Simulation summary

PBEsol run on LuScPt2 (Fm-3m), wavelength: 633, thickness: 10 finished: b* color value (+ yellow, − blue) = 28, CIE 1976 a,b chroma = 29, planar-surface αs = 36 %, luminous transmittance in daylight (10 nm film) = 46 %, hyperbolic bandwidth = 0.00 eV, polarization contrast in reflectance at 633 nm = 0 points
PBEsol run on LiAgAu2 (P4/mmm), wavelength: 633, thickness: 10 finished: b* color value (+ yellow, − blue) = 21, CIE 1976 a,b chroma = 23, planar-surface αs = 22 %, luminous transmittance in daylight (10 nm film) = 53 %, hyperbolic bandwidth = 0.00 eV, polarization contrast in reflectance at 633 nm = 8 points
PBEsol run on Ga3Mg14Sr2 (#166), wavelength: 350, thickness: 10 finished: b* color value (+ yellow, − blue) = 0.00, CIE 1976 a,b chroma = 0.00, planar-surface αs = 21 %, luminous transmittance in daylight (10 nm film) = 22 %, hyperbolic bandwidth = 0.00 eV, polarization contrast in reflectance at 350 nm = 1 points
r2SCAN run on Ni2TiLi (#225), wavelength: 295, thickness: 10 finished: b* color value (+ yellow, − blue) = -6, CIE 1976 a,b chroma = 7, planar-surface αs = 40 %, luminous transmittance in daylight (10 nm film) = 23 %, hyperbolic bandwidth = 0.00 eV, polarization contrast in reflectance at 295 nm = 0 points
r2SCAN run on CdPtCa (#189), wavelength: 633, thickness: 10 finished: b* color value (+ yellow, − blue) = 15, CIE 1976 a,b chroma = 15, planar-surface αs = 38 %, luminous transmittance in daylight (10 nm film) = 36 %, hyperbolic bandwidth = 0.00 eV, polarization contrast in reflectance at 633 nm = 18 points
PBEsol run on SrHf3S6 (C2/m), wavelength: 633, thickness: 10 finished: b* color value (+ yellow, − blue) = -12, CIE 1976 a,b chroma = 17, planar-surface αs = 62 %, luminous transmittance in daylight (10 nm film) = 71 %, hyperbolic bandwidth = 1.03 eV, polarization contrast in reflectance at 633 nm = 9 points
PBEsol run on Li2Cd2Zn (R-3m), wavelength: 250, thickness: 10 finished: b* color value (+ yellow, − blue) = 3, CIE 1976 a,b chroma = 4, planar-surface αs = 29 %, luminous transmittance in daylight (10 nm film) = 30 %, hyperbolic bandwidth = 0.00 eV, polarization contrast in reflectance at 250 nm = 3 points
PBEsol run on Mg7CaB2 (#156), wavelength: 564, thickness: 10 finished: b* color value (+ yellow, − blue) = 1, CIE 1976 a,b chroma = 2, planar-surface αs = 13 %, luminous transmittance in daylight (10 nm film) = 33 %, hyperbolic bandwidth = 0.00 eV, polarization contrast in reflectance at 564 nm = 2 points
PBEsol run on Cu2BaSi (#166), wavelength: 555, thickness: 10 finished: b* color value (+ yellow, − blue) = 9, CIE 1976 a,b chroma = 9, planar-surface αs = 45 %, luminous transmittance in daylight (10 nm film) = 40 %, hyperbolic bandwidth = 0.00 eV, polarization contrast in reflectance at 555 nm = 14 points
PBEsol run on Cd2CaSr2 (#139), wavelength: 633, thickness: 10 finished: b* color value (+ yellow, − blue) = 5, CIE 1976 a,b chroma = 12, planar-surface αs = 34 %, luminous transmittance in daylight (10 nm film) = 54 %, hyperbolic bandwidth = 0.00 eV, polarization contrast in reflectance at 633 nm = 0 points
PBEsol run on Al2RhLi (#225), wavelength: 633, thickness: 10 finished: b* color value (+ yellow, − blue) = 3, CIE 1976 a,b chroma = 21, planar-surface αs = 31 %, luminous transmittance in daylight (10 nm film) = 58 %, hyperbolic bandwidth = 0.00 eV, polarization contrast in reflectance at 633 nm = 0 points
PBE run on BiSrI (#129), wavelength: 633, thickness: 10 finished: b* color value (+ yellow, − blue) = 22, CIE 1976 a,b chroma = 35, planar-surface αs = 45 %, luminous transmittance in daylight (10 nm film) = 81 %, hyperbolic bandwidth = 1.88 eV, polarization contrast in reflectance at 633 nm = 49 points
PBEsol run on Ni3InC (Pm-3m), wavelength: 633, thickness: 10 finished: b* color value (+ yellow, − blue) = 10, CIE 1976 a,b chroma = 11, planar-surface αs = 53 %, luminous transmittance in daylight (10 nm film) = 41 %, hyperbolic bandwidth = 0.00 eV, polarization contrast in reflectance at 633 nm = 0 points
PBE run on half-Heusler SnPtMg, wavelength: 633, thickness: 10 finished: b* color value (+ yellow, − blue) = 47, CIE 1976 a,b chroma = 47, planar-surface αs = 28 %, VLT of a 10 nm film = 65 %, hyperbolic bandwidth = 0.00 eV